[HSE06 ΔSCF on r2SCAN geometries] GaAs, Be atom occupying a Ga lattice site (Be_Ga), charge -1, atom: As with 1 Be at 2.30 Å and 3 Ga at 2.45 Å, 2.3 Å from the defect (remark: such values missed their lab check; one k-point can split like atoms by about 0.3 eV): core-level As 3d binding-energy shift (relative to the perfect crystal) = -0.46 eV